- MgAl2SnO6 (R3): r²SCAN net spin moment 0.00 Bohr magnetons per atom
- O6SbTiY (P312, trigonal): r2SCAN+rVV10 net spin moment 0.00 Bohr magnetons per atom
- CuO6UV (P2_1/c, monoclinic): r²SCAN net spin moment 0.00 Bohr magnetons per atom
- C3Nb4Pb2 (P-3m1, trigonal): r²SCAN net spin moment 0.00 Bohr magnetons per atom